Calculated properties

1. Ba24Sn7SiO40 (I-4m2): HSE06 formation enthalpy -2.41 eV per atom